{"formula": "zincblende InP", "sg": "F-43m", "case": "P antisite on the In site paired with a P antisite on the In site, charge +2, Cs symmetry, local vibrational mode: the highest of 12 found about its light atoms, shared by the defect's P and P", "xc": "r2SCAN", "remark": "the defect has a further local mode, which wasn't calculated; further local modes may be missing; may depend on the cell's size and k-points", "angle of the motion from a ⟨111⟩ direction (for the defect's P with the longer distance to its nearest P) [degrees]": 3}